Formula & Space group & Case & Functional & Remark & Result \\
\hline
gaseous V(NtBu)(OEt)3 & - & - & PBE0-D3(BJ) & - & V-N distance (centre to ligand) 1.614 Å; V-O distance (centre to ligand) 1.767 Å; intrinsic atomic orbital charge on the central V 1.38 e; Bader charge on the central V 2.19 e \\
gaseous NbCp(CO)4 & - & 10 Pa in a N$_{2}$ background of 100 Pa & unimolecular rate theory on PBE0-D3(BJ) & the same calculation in ωB97M-V missed its lab check on main-group rates; the fastest channel needs a change of spin, so may be far slower; a ground state's spin is unsure & log10 of an upper bound on the total one-step unimolecular decomposition rate in s⁻¹ (100 °C) -7.8; log10 of an upper bound on the total one-step unimolecular decomposition rate in s⁻¹ (200 °C) -1.8; log10 of an upper bound on the total one-step unimolecular decomposition rate in s⁻¹ (300 °C) 2.0; log10 of an upper bound on the total one-step unimolecular decomposition rate in s⁻¹ (400 °C) 4.6; temperature at which an upper bound on the total one-step unimolecular decomposition rate reaches 0.01 s⁻¹ 195 °C \\
monoclinic (P21/c) Hf0.5Zr0.5O2 with La on 6.25% of the cation sites, Al on 6.25% of the cation sites and compensating vacancies on 3.12% of the O sites & - & stress-free, one quasi-random Hf14Zr14La2Al2O62 cell & r²SCAN+rVV10 & - & monoclinic angle 98.2 degrees; volume per cation site 34.81 Å³ \\
the reaction cyclo[C(CH)CCHCHCH]* → cyclo[C(CH)CCCHCH]* + H* on Si-terminated PtSi(011) (axes b < a < c) & - & - & r²SCAN+rVV10//rev-vdW-DF2 & the same calculation in rev-vdW-DF2 missed its lab check & activation barrier from the adsorbed reactant 2.36 eV \\
YRu$_{2}$Si$_{2}$ & I4/mmm & - & RPBE & not checked against measurements & Fermi surface area summed over both spins 22.7 Å⁻²; mean Fermi velocity 5.52 ×10⁵ m/s; density of states at the Fermi level 0.466 states/(eV atom) \\
a-InGaZnO$_{4}$ cooled at a rate of 270 × 10¹² K/s & - & O atom (bonded to 3 In and 1 Ga; 3.40 Å from the defect) at an O vacancy holding one H (charge +1; as H on metal; the missing O was bonded to 1 In, 1 Ga and 2 Zn; nearest metals Zn at 1.6 Å, In at 2.2 Å, Zn at 2.6 Å, Ga at 3.1 Å and In at 3.4 Å) & LAK on r²SCAN geometries & such values missed their lab check; a learned potential made the glass; includes a lasting rearrangement of the glass & quadrupole coupling C_Q of ¹⁷O 2.49 MHz \\
rutile titanium dioxide & P4$_{2}$/mnm & Ir-for-Ti substitution, Δμ$_{i}$ = 0 for all elements, relative to the elemental phases & r²SCAN with HSE06 band edges & not checked against measurements & formation energy with Fermi level in mid gap 7.72 eV; most stable charge with Fermi level in mid gap 0.00 e \\
gaseous SiF2(OSiH3) & - & name: difluoro(siloxo)silicon & ωB97X-D3(BJ) & - & Si-F distance (center to ligand) 1.593 Å; Si-O distance (center to ligand) 1.613 Å; F-Si-F angle (at the central atom) 107 degrees; smallest F-Si-O angle (at the central atom) 108 degrees; largest F-Si-O angle (at the central atom) 110 degrees \\